Q: What does HSE06 give for the (10-10) surface of In5 Sn1 (R32, No. 155) (4.9 Å thick film) (remark: doubtful: it includes the strain energy of another functional's geometry)?
A: The surface energy per unit area is 0.37 J/m2.

Task: estimate the r2SCAN+rVV10 result for the (100) surface of Ni3 Pt1 (I4/mmm, No. 139) (3.6 Å thick film) (remark: doubtful: it includes the strain energy of another functional's geometry).
Answer: surface energy per unit area 2.68 J/m2

Q: What does r²SCAN give for the (11-20) surface of La6NbO12 (R-3) (10.2 Å film)?
A: The surface energy per unit area is 0.96 J/m2.

Task: estimate the SOGGA result for the (100) surface of Rh2Pd (I4/mmm) (5.4 Å film) (remark: doubtful: it includes the strain energy of another functional's geometry).
Answer: surface energy per unit area 2.72 J/m2